Calculated properties

We ran r2SCAN+rVV10 on C8H12N2O3 in No. 2 and found that its mean Bader basin volume (C) is 9.1 Å³, its mean Bader basin volume (H) is 5.0 Å³, its mean Bader basin volume (O) is 17.4 Å³ and its mean Bader basin volume (N) is 11.3 Å³.

We ran DFT (r2SCAN) on Ni3Sn4U3 in No. 220 and found that its mean Bader basin volume (U) is 22.0 Å³, its mean Bader basin volume (Ni) is 16.0 Å³ and its mean Bader basin volume (Sn) is 24.1 Å³.

We ran DFT (r2SCAN) on O12Te4V in No. 1 and found that its mean Bader basin volume (V) is 7.1 Å³, its mean Bader basin volume (Te) is 12.4 Å³ and its mean Bader basin volume (O) is 14.4 Å³.

When Ag3Hf3S8 in No. 166 is calculated with DFT (r2SCAN), the mean Bader basin volume (Ag) is 20.5 Å³, the mean Bader basin volume (Hf) is 12.4 Å³ and the mean Bader basin volume (S) is 26.2 Å³.